Computed values

At the GGA-PBEsol level, Hf6GeAs2 (P-62m) (P-62m order with 42% unlike pairs) shows a V/N of 19 A^3/atom. At the PET-MAD-S 1.6 (machine-learned potential) level, Zr2NbB4 (Immm) shows a V/N of 12 A^3/atom.